First-principles data

Within r²SCAN+rVV10, the reaction AsH2* → AsH* + H* (decomposition of an adsorbed fragment; the group's H moves to a surface P atom that is three or more bonds from its site) at two bonded surface atoms (In-AsH2 and P-H) on otherwise bare InP(110) (cell cross-section 1.47 nm² parallel to the surface) is found to have a H-P bond length of the newly formed bond in the product of 1.42 Å.